Computed values

At the LDA level, Ga5P4As (space group R3m) shows a volume of 20 Å³/atom. According to LDA, TiWGa6 (space group C2/m) has a density of states within about 0.2 eV of the Fermi level of 0.300 states/eV per atom. According to PBE, a nanosheet of ordered InSe₀.₇₅S₀.₂₅ (+0.8% biaxial strain in its plane) has a mean electron effective mass of 0.19 m_e. At the MS2 level, NbSiC2 (space group P3m1) shows a density of states within about 0.4 eV of the Fermi level of 0.231 states/eV per atom. According to PET-OMat-S (machine-learned potential), BaMnPBi (space group I4/mmm) (remark: without LO-TO splitting) has a highest zone-center phonon frequency of 290 cm-1. According to PET-OMat-S (machine-learned potential), Sc₄InAlN₆ (space group No. 12) (+1% uniaxial strain along [001]) has a volume of 11 Å³/atom. At the HSE06@PBE level, 2H-Si₀.₅Ge₀.₅ shows a calculated smallest direct gap of 0.969 eV. According to r2SCAN, a sheet of GaGe2SbS5 has a formation energy of -0.3 eV/atom. At the SevenNet-l3i5 (machine-learned potential) level, Ni₂ReSn (space group No. 225) shows a formation energy of 0.3 eV/atom. According to PBE, PdAu₂Sn (space group No. 156) (at 8 GPa) has a density of states within about 0.2 eV of the Fermi level of 0.336 states/eV per atom. According to MACE-MPA-0+D3(BJ) (machine-learned potential), Zn₃InGaO₆ (space group No. 160) has a volume of 12 Å³/atom. At the PET-OMat-S+D3(BJ) (machine-learned potential) level, B2NP (space group P-6m2) shows a lowest optical phonon at the zone centre (negative if imaginary) of -220.7 cm⁻¹. At the PBE level, NaBaZrBiO₆ (space group No. 216) shows a formation energy of -2.2 eV/atom. According to PBEsol, PdGe (space group No. 186) (on the lattice of PbGe) has a density of states within about 0.2 eV of the Fermi level of 0.588 states/eV per atom. According to PW91, MnTe (space group No. 194) (remark: doubtful) has a density of states within about 0.2 eV of the Fermi level of 0.283 states/eV per atom. According to PBEsol, LaAlSc₂O₆ (space group No. 123) (remark: doubtful) has a density of states within about 0.2 eV of the Fermi level of 0.408 states/eV per atom.